First-principles data

LiC2O2 in C2/m, no. 12, +2% (010) biaxial strain
functional: LDA
computed band gap: 2.22 eV

ZnAl4As4S in R3m, no. 160
functional: r2SCAN+D3(BJ)-ATM
static dielectric constant: 10.1

Al2Se2Te in I4_1md, no. 109
functional: PBE0
computed band gap: 4.00 eV

Ta6CN2 in P312, no. 149
functional: r²SCAN
resistivity from phonons at 300 K (in the basal plane): 30.50 μΩ cm
resistivity from phonons at 300 K (along c): 16.68 μΩ cm
electron-phonon coupling constant λ: 0.338
electrons' mean free path at 300 K: 7.513 nm

ZnGePAs in R3m, no. 160, at 1 GPa
functional: GGA-PBEsol
density of states within about 0.2 eV of the Fermi level: 0.080 states/eV per atom

TiCrRu4Ir2 in Cmmm, no. 65
functional: HSE06
computed band gap: 0.00 eV

cubic titanium trialuminide
functional: MS-B86bl
volume: 15.8 Å³/atom

ordered GaP0.5Sb0.5 in I-42d, no. 122
functional: GGA-PBEsol
volume: 23.9 Å³/atom

CrCu2Pd in P4/mmm, no. 123
functional: r²SCAN
density: 8.938 g/cm³
mean distance to the nearest neighbour: 2.656 Å
lattice constant a: 3.760 Å
lattice constant c: 3.752 Å
mean distance from the Cu site to its 12 nearest neighbours: 2.657 Å

ordered Mo3Sn0.5Ge0.5 in Pm-3, no. 200
functional: HSE06
remark: doubtful: it includes the strain energy of another functional's geometry
formation energy: -0.04 eV/atom

ordered In0.6Ga0.4Bi in R3m, no. 160
functional: HSE06
density of states within about 0.2 eV of the Fermi level: 0.049 states/eV per atom

MgTe in F-43m, +0.8% biaxial strain in the (001) plane
functional: GGA-PBEsol
remark: without LO-TO splitting
highest zone-center phonon: 238 cm-1
expt.: unstrained MgTe (phase not stated): zone-centre TO phonon 235 cm⁻¹ (300 K, Raman spectroscopy)